compound, space group, functional, a [Å], lattice parameter c [Å]
La2InGe2, P4/mbm, r2SCAN meta-GGA, 7.710, 4.455